Simulation summary

## alpha-quartz SiO2, Al–vacancy complex (Al_Si–v_O)
r2SCAN results
complex binding energy (energy cost of separating the pair) for Al_Si⁻ + v_O²⁺ → (Al_Si-v_O)⁺: 2.88 eV
complex binding energy (energy cost of separating the pair) for Al_Si⁻ + v_O⁰ → (Al_Si-v_O)⁻: 0.06 eV

## CaF2 (space group Fm-3m), O on F's site next to interstitial F
HSE06 results
remark: O_F–F_i(+2) has rearranged away from the named sites; the host may rearrange around O_F(+2)
complex binding energy (energy cost of separating the pair) for O_F²⁺ + F_i⁰ → (O_F-F_i)²⁺: 1.35 eV

## cubic Sc2O3, N–N complex (N_O–N_O)
PBE0 results
remark: the host may rearrange around N_O–N_O(+4)
complex binding energy (energy cost of separating the pair) for N_O²⁺ + N_O²⁺ → (N_O-N_O)⁴⁺: 2.71 eV

## bixbyite In2O3, W–vacancy complex (W_In–v_In)
r2SCAN results
complex binding energy (energy cost of separating the pair) for W_In³⁺ + v_In³⁻ → (W_In-v_In)⁰: 3.94 eV

## wurtzite GaN (space group P6_3mc, hexagonal), P–N complex (P_N–N_i)
r2SCAN results
remark: P_N–N_i(+3) has rearranged away from the named sites
complex binding energy (energy cost of separating the pair) for P_N⁺ + N_i²⁺ → (P_N-N_i)³⁺: 2.18 eV

## 4H-SiC, C–H complex (C_Si–H_i)
HSE06 results
complex binding energy (energy cost of separating the pair) for C_Si⁰ + H_i⁺ → (C_Si-H_i)⁺: 1.47 eV
complex binding energy (energy cost of separating the pair) for C_Si⁰ + H_i⁰ → (C_Si-H_i)⁰: 2.31 eV
complex binding energy (energy cost of separating the pair) for C_Si⁰ + H_i⁻ → (C_Si-H_i)⁻: 0.89 eV

## beta-Si3N4, Al–Si complex (Al_Si–Si_N)
PBE0 results
complex binding energy (energy cost of separating the pair) for Al_Si⁰ + Si_N²⁺ → (Al_Si-Si_N)²⁺: 2.76 eV
complex binding energy (energy cost of separating the pair) for Al_Si⁻ + Si_N⁺ → (Al_Si-Si_N)⁰: -0.04 eV
complex binding energy (energy cost of separating the pair) for Al_Si⁻ + Si_N⁻ → (Al_Si-Si_N)²⁻: -1.02 eV

## zinc-blende GaAs (space group F-43m, cubic), N–Li complex (N_As–Li_i)
r2SCAN results
complex binding energy (energy cost of separating the pair) for N_As⁰ + Li_i⁺ → (N_As-Li_i)⁺: -0.20 eV

## monoclinic HfO2 (space group P2_1/c, monoclinic), Sn–Li complex (Sn_Hf–Li_i)
r2SCAN results
complex binding energy (energy cost of separating the pair) for Sn_Hf⁰ + Li_i⁺ → (Sn_Hf-Li_i)⁺: 0.19 eV
complex binding energy (energy cost of separating the pair) for Sn_Hf²⁻ + Li_i⁺ → (Sn_Hf-Li_i)⁻: 0.70 eV

## alpha-Al2O3, C–H complex (C_Al–H_i)
r2SCAN results
remark: the host may rearrange around C_Al–H_i(-3); the host may rearrange around C_Al(-2)
complex binding energy (energy cost of separating the pair) for C_Al²⁻ + H_i⁻ → (C_Al-H_i)³⁻: 3.39 eV

## rutile GeO2, As–vacancy complex (As_Ge–v_Ge)
HSE06 results
remark: As_Ge–v_Ge can rearrange into a lower defect; v_Ge can rearrange into a lower defect
complex binding energy (energy cost of separating the pair) for Fermi level in the middle of the gap: 1.72 eV

## β-Ga2O3 (space group C2/m), Zn on Ga's site next to interstitial Li
r2SCAN results
complex binding energy (energy cost of separating the pair) for Zn_Ga⁺ + Li_i⁺ → (Zn_Ga-Li_i)²⁺: -0.01 eV
complex binding energy (energy cost of separating the pair) for Zn_Ga⁰ + Li_i⁺ → (Zn_Ga-Li_i)⁺: 0.29 eV
complex binding energy (energy cost of separating the pair) for Zn_Ga⁻ + Li_i⁺ → (Zn_Ga-Li_i)⁰: 0.76 eV